{"formula": "GaSiIO6", "sg": "#149", "xc": "LDA", "hole effective mass m_h* harmonically averaged over directions [m₀]": 0.923}
{"formula": "rutile SnO2", "sg": "P42/mnm", "case": "+1.5% biaxial strain in the (100) plane, other dimensions held", "xc": "PET-MAD-S 1.6 (machine-learned potential)", "lowest zone-center optical phonon frequency (negative if imaginary) [1/cm]": 131.1}